r²SCAN+rVV10 run on amorphous SiO2 with 4.1 OH per nm², band of the C-H stretch of CH3 bonded to N (2 modes per cell) at the reacting site before the step O-H* + O-SiMe2(NMe2)* → (O)2SiMe2* + HNMe2 (earlier: SiMe2(NMe2)2 binds at O-H and loses NMe2 as HNMe2), 1.5 nm² cell (remark: such values missed their lab check in r2SCAN+rVV10; one small patch, and a learned potential made the glass) finished: intensity-weighted ⟨ν̃_harm⟩ = 3047 cm^-1, anharmonic frequency (Morse estimate) = 2920 cm^-1, ω_harm (D in place of H) = 2253 cm^-1
rev-vdW-DF2 run on hydroxylated (1̄11) face of monoclinic-phase HfO₂ with singly coordinated OH at 2.3 nm⁻² and bridging OH at 2.3 nm⁻², band of the Si-N stretch of N bonded to two C, Hf and Si (mixed with the skeletal bend at N bonded to two C, Hf and Si; symmetric Si-C stretch of CH3 bonded to Si; one mode per cell) at the reacting site after the step O-H* + SiMe2(NMe2)2 → O-SiMe2(NMe2)* + HNMe2, cell area 1.3 nm² (remark: such values missed their lab check in r2SCAN+rVV10; the product may have lower forms) finished: harmonic frequency ω = 583 cm^-1
RPBE at r²SCAN's lattice run on 4H-silicon carbide, Nᵢ–Nᵢ center, 4H polytype, charge -2, Cs symmetry, local vibrational mode: the 2nd highest of 6 found about its light atoms, mainly a stretch of C-N (remark: further local modes may be missing) finished: harmonic frequency ω = 1126 cm^-1
r²SCAN+rVV10 run on p(2×2) asymmetric-dimer phase of bare Si(100), band of the Si-Cl stretch of Cl bonded to Si (mixed with the motion of the slab's own bonds; one mode per cell) at the reacting site after the step MoO2Cl2 → MoO2Cl* + Cl*, cell area 1.2 nm² (remark: the product may have lower forms) finished: harmonic frequency ω = 533 cm^-1
PBEsol run on hydroxyl-covered α-Al₂O₃(0001) with terminal OH at 5.1/nm² and bridge-bonded OH at 5.1/nm², band of the bend of OH bonded to Al (mixed with the antisymmetric Al-O stretch of OH bonded to three Al; bend of OH bonded to three Al; 7 modes per cell), cell area 1.4 nm² (remark: such values missed their lab check in r2SCAN+rVV10) finished: intensity-weighted ⟨ν̃_harm⟩ = 671 cm^-1
ωB97X-D3(BJ) run on gaseous PO2Br, name: bromodioxophosphorus finished: harmonic normal-mode frequency no. 1 of 6 counted from the lowest = 263 cm^-1, harmonic normal-mode frequency no. 2 of 6 counted from the lowest = 335 cm^-1, harmonic normal-mode frequency no. 3 of 6 counted from the lowest = 386 cm^-1, harmonic normal-mode frequency no. 4 of 6 counted from the lowest = 537 cm^-1, harmonic normal-mode frequency no. 5 of 6 counted from the lowest = 1193 cm^-1, harmonic normal-mode frequency no. 6 of 6 counted from the lowest = 1501 cm^-1
rev-vdW-DF2 run on β-Si₃N₄(0001) with 6.0 NH₂/nm² and 6.0 NH/nm², band of the antisymmetric N-H stretch of NH2 bonded to Mo (mixed with the antisymmetric N-H stretch of NH2 bonded to Si; one mode per cell) at the reacting site after the step N-MoF5* + NH3 → N-MoF4(NH2)* + HF (earlier: MoF6 binds at N-H and loses F as HF; one surface proton had also moved), cell area 1.5 nm² (remark: such values missed their lab check in r2SCAN+rVV10; the product may have lower forms) finished: harmonic frequency ω = 3507 cm^-1
r2SCAN run on diamond-cubic germanium, Si_Ge–N_Ge center, at the measured lattice, charge 0, Cs symmetry, local vibrational mode: the 5th highest of 5 finished: harmonic frequency ω = 334 cm^-1, harmonic vibrational frequency with the defect's ¹⁴N replaced by ¹⁵N = 333 cm^-1, harmonic LVM frequency ω with ³⁰Si instead of ²⁸Si as the defect Si atom = 328 cm^-1
r²SCAN+rVV10 run on clean Ru(0001), band of the umbrella of CH3 bonded to C (one mode per cell) at the reacting site before the step Et* + H* → C2H6 (earlier: C2H6 dissociates at a bond to H), cell area 1.0 nm² (remark: such values missed their lab check in r2SCAN+rVV10) finished: harmonic frequency ω = 1377 cm^-1, ω_harm (D in place of H) = 1079 cm^-1
PBEsol at r²SCAN's lattice run on rhombohedral lanthanum aluminum oxide, V_La–N_O center, charge +2, C1 symmetry, local vibrational mode: the 3rd highest of 3 found about its light atoms (remark: its lab check passed, but had no case like this; the structure may be metastable in r2SCAN; further local modes may be missing) finished: harmonic frequency ω = 857 cm^-1
RPBE at r²SCAN's lattice run on InGaZnO4 in P2/m, Al on Ga's site next to N on O's site, Ga and Zn ordered in rows, charge +2, C1 but nearly Cs symmetry, local vibrational mode: the 3rd highest of 4 found about its light atoms, shared by the defect's Al and N (remark: its lab check passed, but had no case like this; the defect has a further local mode, which wasn't calculated) finished: harmonic frequency ω = 785 cm^-1